We ran DFT-LDA on a trigonal Hf$_3$CN$_2$(10$\bar{1}$0) slab [P$\bar{3}$m1, No. 164] (d$_{slab}$ = 11.0 Å) and found that its vacuum work function is 4.0 eV.
When a tetragonal LaMnAs(100) slab [P4/nmm, No. 129] (d$_{slab}$ = 10.0 Å) is calculated with r2SCAN+rVV10 (remark: doubtful), the vacuum work function is 2.6 eV.
We ran DFT (PBEsol) on a B27-titanium monoboride(001) slab (d$_{slab}$ = 9.1 Å) and found that its vacuum work function is 3.7 eV.
When a (110)-oriented film of PdAu (≈10-Å-thick layer, film plane {100} in the underlying cubic frame, outermost Au exchanged for Cu) is calculated with r2SCAN+SOC (remark: doubtful), the vacuum work function is 4.8 eV.